Computed values

Within r2SCAN+U+rVV10, Y2CoHfO6 (P21/c) is found to have a bulk modulus of 171 GPa.
Within r2SCAN+rVV10, CaHg2Cd3F12 (#25) is found to have a formation energy of -2.53 eV/atom.